Y2In12Sn10PTe23 in Imm2, (010) facet / r2SCAN meta-GGA (remark: on the Y2In6Sn4PTe11 side of (010), with the saddle 0.29 eV below the gas) / Ea(H2O(g) dissociative adsorption, r2SCAN): 0.00 eV
TaVBC in Cmcm, (010) facet / r2SCAN meta-GGA (remark: on (010), with the saddle 0.16 eV below the gas) / Ea(H2O(g) dissociative adsorption, r2SCAN): 0.00 eV
Hf8In4N5 in R-3m, (0001) facet / r2SCAN meta-GGA (remark: on (0001), next to In) / Ea(H2O(g) dissociative adsorption, r2SCAN): 0.78 eV / DFT-r2SCAN reaction barrier for H2O dissociation from the adsorbed molecular precursor: 1.04 eV / r²SCAN transition state energy for dissociative chemisorption of H2O: 0.78 eV / EFS(H2O dissociation, adjacent fragments, r²SCAN): 0.00 eV
NiPt6Al in P4/mmm, (112) surface / r2SCAN meta-GGA (remark: on (112), with the saddle 0.29 eV below the gas) / Ea(H2O(g) dissociative adsorption, r2SCAN): 0.00 eV
BiZn6InSn4O6 in Pm, (100) facet / r2SCAN meta-GGA (remark: on the ZnO side of (100), with the saddle 0.88 eV below the gas) / Ea(H2O(g) dissociative adsorption, r2SCAN): 0.00 eV
Ba3SrSn2RuO10 in Cmc21, (113) surface / r2SCAN meta-GGA (remark: on the second side of (113), with the saddle 1.12 eV below the gas) / Ea(H2O(g) dissociative adsorption, r2SCAN): 0.00 eV
MgRhIr2AlGe in Pnma, (001) facet / r2SCAN meta-GGA (remark: on (001), with the saddle 0.12 eV below the gas) / Ea(H2O(g) dissociative adsorption, r2SCAN): 0.00 eV
Ru3Ir in R-3m, (0001) facet / r2SCAN meta-GGA (remark: on (0001), next to Ir) / Ea(H2O(g) dissociative adsorption, r2SCAN): 0.55 eV / DFT-r2SCAN reaction barrier for H2O dissociation from the adsorbed molecular precursor: 0.93 eV / r²SCAN transition state energy for dissociative chemisorption of H2O: 0.55 eV / EFS(H2O dissociation, adjacent fragments, r²SCAN): 0.05 eV